Computed values

[hybrid DFT (HSE06)] C_Si–H complex near the interface between SiO2 and the polar faces of 4H-SiC, 0.8 Å deep in 4H-SiC, interface 1, Si-face (0001) 4H-SiC/SiO2 (remark: one site in one model; shallow levels aren't counted; the passivant doesn't stay bonded at the defect; includes a wider rearrangement of the stack; its depth differs with its charge): stable charge state q at EF = EV (4H-SiC) = 3 e, q at EF = E_CBM (4H-SiC) = -1 e
[PBEsol on r2SCAN+rVV10 geometries] 4-cation-layer unsupported (101) slab of anatase TiO2 (space group I41/amd), 2×1 slab model with a 39 Å² cross section, 2 HF added to each of its two faces (remark: not checked against measurements; sensitive to the arrangement of H): absolute difference in E_vac between the top and bottom surfaces = 0.00 eV
[HISS + transition-state theory with a kT/h prefactor] N-vacancy defect near the interface between Si2N2O and Si(001), 4.3 Å into the amorphous Si2N2O from interface 1, total charge +1, reaction: among the atoms of the N vacancy + H2, a step that breaks Si-Si and H-H and forms N-Si, Si-H, Si-H and Si-H (remark: one path at one site in one model; a more direct path may be much lower; the H2 is bound to the site; not checked against measurements): log10 of the reverse-reaction rate per second with zero-point vibrational energy correction, 125 °C = -1.6, log10 of the reverse-reaction rate per second with zero-point vibrational energy correction, 400 °C = 4.6
[ωB97M-V//ωB97X-D3(BJ)] product-side complex on the gas-phase ligand-exchange pathway from HfF4 + Al(C2H5)3 to Hf(C2H5)F3 + Al(C2H5)2F, spin-zero state (remark: not checked against measurements): 298 K enthalpy referenced to the isolated reactants = -144.2 kJ mol⁻¹
[r2SCAN+rVV10] OH/H-terminated Si0.5Ge0.5(100) (OH on Si and H on Ge in each dimer, alternating sides of the row), etch step (*Ge)(*GeH)(*Si)Si(OH) + H2O(g) → (*Ge)(*Si)Si(OH)2 + *GeH2 (H2O breaking the Si-Ge dimer bond), target Si bound before the step to O at 1.66 Å, another Si at 2.36 Å and two Ge neighbours at 2.40 and 2.46 Å, 2.46 Å bond severed, in-plane cell area 1.22 nm² (remark: one random arrangement of the alloy; so low a frequency is only rough): lower bound on the magnitude of the TS imaginary frequency = 176 cm-1
[r2SCAN+rVV10 on r2SCAN geometries] an extra Ag atom in amorphous As2Se3, mean over cells' lowest sites (remark: not checked against measurements; a learned potential made the glass; the guest binds to a flaw of the glass in some cells): (-/+) CTL above the VBM = 0.69 eV
[r2SCAN+rVV10] clean Co(0001), C atom (in CH3; bonded to 3 H, and to 3 Co of the surface) of reacted SiMe3Cl (split into C2H6Si (on Co), CH3 (on Co) and Cl (on Co)), adsorbed at an areal density of 1.19/nm² (remark: other products may be lower): d_min(C–H) = 1.10 Å, largest bond length d(C–H) = 1.11 Å, shortest C–Co bond length to the surface = 2.15 Å, maximum C–Co bond distance to the substrate = 2.17 Å, height above the topmost non-hydrogen atom of the adsorbate-free surface = 1.7 Å
[r2SCAN+rVV10] one In atom on free-standing monolayer 1H-MoSe2 with one Mo vacancy (remark: not checked against measurements; the atom falls into the opening, which then holds it; a hop in from further out wasn't calculated; leaving the opening costs more): penetration barrier through the sheet from the landing site = 0.00 eV
[DFT (r2SCAN)] tetragonal (P42/nmc) ZrO2 with Zn on 3.12% of the cation sites and compensating vacancies on 1.56% of the O sites, stress-free, one quasi-random Zr31ZnO63 cell (remark: the same calculation in r2SCAN+rVV10 missed its lab check): direction-averaged clamped-strain static permittivity = 53.4, minimum principal static dielectric constant (clamped, constant strain) = 18.9, middle principal static relative permittivity at fixed strain = 68.1, greatest principal value of the static relative permittivity tensor at zero strain change = 73.3
[DFT (r2SCAN)] amorphous In-Ga-Zn oxide (In:Ga:Zn = 3:2:1), O vacancy (charge +1; the missing O was bonded to 1 In, 2 Ga and 1 Zn; nearest metals In at 2.0 Å, Ga at 2.0 Å, Zn at 2.5 Å, Ga at 2.5 Å and Ga at 3.5 Å) (remark: not checked against measurements; a learned potential made the glass; this form is never the stable one in HSE06): rms EPR linewidth ΔB_rms (whole pattern, In, Ga and H hyperfine structure) = 173.9 mT, rms width of the whole ESR spectrum from In, Ga and H hyperfine coupling with the dominant nucleus omitted = 26.5 mT, normalized participation ratio of the spin density (~170-atom cell) = 0.049
[rev-vdW-DF2] adsorbed BH2N(C(CH3)(NCH3))(CH3) on the (10-15) surface of ruthenium: largest N-C bond length inside the adsorbate = 1.49 Å, carbon–carbon bond length in the adsorbate = 1.51 Å
[DFT (r2SCAN)] amorphous InGaZnO4 (cooled at 3 K/ps), In atom (bonded to 6 O; 3.63 Å from the defect) at an O vacancy holding two H (charge 0; as two H on metals; the missing O was bonded to 1 In, 1 Ga and 2 Zn; nearest metals Ga at 1.9 Å, Zn at 2.2 Å, In at 2.4 Å, Zn at 2.5 Å and Ga at 3.5 Å) (remark: not checked against measurements; a learned potential made the glass; with the core hole its sign may differ): In 1s binding energy shift without final-state effects, relative to the In average in the defect-free film = -0.39 eV, initial-state In 1s core-level shift (CLS) from the same atom's binding energy in the pristine structure = 0.00 eV